DFT results

compound	space group	method	result	expt.
ordered KLi₂Sb₀.₅As₀.₅	Pmm2, #25	AM05	shear modulus (Hill average) 11.72 GPa; Young's modulus (Hill average) 28.93 GPa; highest zone-centre vibration of the computed cell 426.6 cm⁻¹; energy of mixing from KLi2As and KLi2Sb in the Pmmn structure 6.454 meV/atom; Poisson's ratio (Hill average) 0.235; longitudinal speed of sound in a polycrystal 3.705 km/s	-
ordered In₀.₂₅Ga₀.₇₅Se₀.₇₅S₀.₂₅	Pm, #6	PET-OMat-S+D3(BJ) (machine-learned potential)	shear modulus (Hill average) 17.70 GPa; Young's modulus (Hill average) 44.43 GPa; Poisson's ratio (Hill average) 0.255	-
IrNiCu₂	P4mm, #99	SevenNet-l3i5 (machine-learned potential)	shear modulus (Hill average) 56.71 GPa; Young's modulus (Hill average) 150.9 GPa; elastic constant C11 260.7 GPa; elastic constant C12 85.44 GPa; elastic constant C13 126.4 GPa; elastic constant C33 160.0 GPa	-
Y₃ScAl₄O₁₂	Pm, #6	SevenNet-0 (machine-learned potential)	shear modulus (Hill average) 100.1 GPa; Young's modulus (Hill average) 256.2 GPa; highest zone-centre vibration of the computed cell 704.6 cm⁻¹; energy of mixing from ScAlO3 and YAlO3 in the Pnma structure 10.15 meV/atom; Poisson's ratio (Hill average) 0.280; longitudinal speed of sound in a polycrystal 8.138 km/s	-
ordered Si₂Se₀.₇₅S₀.₂₅	Cm, #8	r2SCAN+rVV10	shear modulus (Hill average) 27.84 GPa; Young's modulus (Hill average) 67.77 GPa; energy of mixing from Si2Se and Si2S in the Cmcm structure 0.150 meV/atom; Poisson's ratio (Hill average) 0.217	-
ScCuOS	R3̄m, #166	MACE-MPA-0+D3(BJ) (machine-learned potential)	shear modulus (Hill average) 56.76 GPa; Young's modulus (Hill average) 148.2 GPa; elastic constant C11 208.2 GPa; elastic constant C12 118.1 GPa; elastic constant C13 80.63 GPa; elastic constant C33 179.5 GPa	-
YScTe	P4/nmm, #129	PET-OMat-S (machine-learned potential)	shear modulus (Hill average) 32.30 GPa; Young's modulus (Hill average) 83.76 GPa; elastic constant C11 90.98 GPa; elastic constant C12 67.16 GPa; elastic constant C13 45.78 GPa; elastic constant C33 118.3 GPa	-
In2GaPSb2	P3m1	MACE-MPA-0 (machine-learned potential)	shear modulus (Hill average) 21.95 GPa; Young's modulus (Hill average) 57.36 GPa; elastic constant C11 85.09 GPa; elastic constant C12 34.81 GPa; elastic constant C13 28.60 GPa; elastic constant C33 90.08 GPa	-
MoRuAl	I4mm, #107	PET-OMat-S (machine-learned potential)	shear modulus (Hill average) 116.0 GPa; Young's modulus (Hill average) 294.2 GPa; elastic constant C11 356.5 GPa; elastic constant C12 132.3 GPa; elastic constant C13 162.1 GPa; elastic constant C33 281.8 GPa	-
InGaTe₅	Cmc2₁, #36	PET-OMAD-S+D3(BJ) (machine-learned potential)	shear modulus (Hill average) 16.81 GPa; Young's modulus (Hill average) 42.73 GPa; highest zone-centre vibration of the computed cell 229.5 cm⁻¹; energy of mixing from Ga2Te5 and In2Te5 in the Cmc21 structure 3.238 meV/atom; Poisson's ratio (Hill average) 0.271	-
Cs₂CuAgO₂	Fmmm, #69	r²SCAN	shear modulus (Hill average) 9.41 GPa; Young's modulus (Hill average) 25.16 GPa; energy of mixing from CsAgO and CsCuO in the I4/mmm structure -7.281 meV/atom; Poisson's ratio (Hill average) 0.338; longitudinal speed of sound in a polycrystal 2.762 km/s; transverse speed of sound in a polycrystal 1.367 km/s	-
ZrHf₂S₆	P3̄1m, #162	SevenNet-0+D3(BJ) (machine-learned potential)	shear modulus (Hill average) 24.28 GPa; Young's modulus (Hill average) 61.62 GPa; elastic constant C11 130.6 GPa; elastic constant C12 40.67 GPa; elastic constant C13 18.49 GPa; elastic constant C33 45.33 GPa	-
Sr₃Sc₂O₅Te	P4/mmm, #123	PBEsol	shear modulus (Hill average) 47.76 GPa; Young's modulus (Hill average) 121.4 GPa; elastic constant C11 174.1 GPa; elastic constant C12 98.23 GPa	-
Ni5Al	Pmmn	SevenNet-0 (machine-learned potential)	shear modulus (Hill average) 70.29 GPa; Young's modulus (Hill average) 189.2 GPa; Poisson's ratio (Hill average) 0.346; longitudinal speed of sound in a polycrystal 6.097 km/s; transverse speed of sound in a polycrystal 2.960 km/s; elastic Debye temperature 444.5 K	-
A-type lutetium oxide	P3̄m1, #164	HSE06	shear modulus (Hill average) 46.78 GPa; Young's modulus (Hill average) 128.0 GPa; elastic constant C11 276.8 GPa; elastic constant C12 156.8 GPa; elastic constant C13 106.8 GPa; elastic constant C33 200.1 GPa	Lu2O3 (Ia-3): Young's modulus = 178 GPa (ceramic); Lu2O3 (Mn2O3 type, Ia-3): shear modulus = 69.31 GPa (polycrystal, 293 K, 96% dense, resonance)
Ag3Au3Cu	Imm2	EAM (force field)	shear modulus (Hill average) 35.60 GPa; Young's modulus (Hill average) 98.63 GPa; highest zone-centre vibration of the computed cell 167.6 cm⁻¹; Poisson's ratio (Hill average) 0.385; longitudinal speed of sound in a polycrystal 3.646 km/s; transverse speed of sound in a polycrystal 1.575 km/s	-
Zr3CrO	Cmcm	PET-OMat-S (machine-learned potential)	shear modulus (Hill average) 51.18 GPa; Young's modulus (Hill average) 131.5 GPa; highest zone-centre vibration of the computed cell 402.0 cm⁻¹; Poisson's ratio (Hill average) 0.285; longitudinal speed of sound in a polycrystal 5.166 km/s; transverse speed of sound in a polycrystal 2.834 km/s	-
Rh₄Cu	I4/m, #87	MACE-MPA-0 (machine-learned potential)	shear modulus (Hill average) 104.3 GPa; Young's modulus (Hill average) 272.8 GPa; elastic constant C11 351.6 GPa; elastic constant C12 171.9 GPa; elastic constant C13 188.2 GPa; elastic constant C33 326.8 GPa	-
ordered In₀.₅Al₀.₅Sb	P3m1, #156	MACE-MPA-0 (machine-learned potential)	shear modulus (Hill average) 20.38 GPa; Young's modulus (Hill average) 53.00 GPa; elastic constant C11 71.12 GPa; elastic constant C12 34.31 GPa; elastic constant C13 24.66 GPa; elastic constant C33 89.06 GPa	-
Sr₂Mg₂Zn₃AuGa₄	Cm, #8	MACE-MPA-0 (machine-learned potential)	shear modulus (Hill average) 26.84 GPa; Young's modulus (Hill average) 68.08 GPa; highest zone-centre vibration of the computed cell 198.9 cm⁻¹; energy of mixing from SrMgZn2Ga2 and SrMgAu2Ga2 in the P-3m1 structure -1.355 meV/atom; Poisson's ratio (Hill average) 0.268; longitudinal speed of sound in a polycrystal 3.830 km/s	-
ordered Ta₁.₅Nb₂.₅W₃	Amm2, #38	PET-MAD-S 1.6 (machine-learned potential)	shear modulus (Hill average) 61.51 GPa; Young's modulus (Hill average) 163.6 GPa; highest zone-centre vibration of the computed cell 204.9 cm⁻¹; energy of mixing from Ta4W3 and Nb4W3 in the I4/mmm structure -1.134 meV/atom; Poisson's ratio (Hill average) 0.330; longitudinal speed of sound in a polycrystal 4.074 km/s	-
LaWN2	C2/m	PET-OMAD-S (machine-learned potential)	shear modulus (Hill average) 79.25 GPa; Young's modulus (Hill average) 201.4 GPa; Poisson's ratio (Hill average) 0.270; longitudinal speed of sound in a polycrystal 5.003 km/s; transverse speed of sound in a polycrystal 2.807 km/s; elastic Debye temperature 381.6 K	-
La₃NiSn	P6₃/mmc, #194	MACE-MPA-0 (machine-learned potential)	shear modulus (Hill average) 16.24 GPa; Young's modulus (Hill average) 41.59 GPa; elastic constant C11 49.97 GPa; elastic constant C12 23.81 GPa; elastic constant C13 23.38 GPa; elastic constant C33 43.61 GPa	-
Ti4IrAu	P4/mmm	PET-MAD-S 1.6 (machine-learned potential)	shear modulus (Hill average) 59.44 GPa; Young's modulus (Hill average) 155.0 GPa; elastic constant C11 203.9 GPa; elastic constant C12 92.73 GPa; elastic constant C13 115.8 GPa; elastic constant C33 143.1 GPa	-